Calculated properties

Within HSE, monoclinic RbTl2TaO4 in Cm is found to have an average of the 4 shortest interatomic distances from the Rb site of 2.876 Å.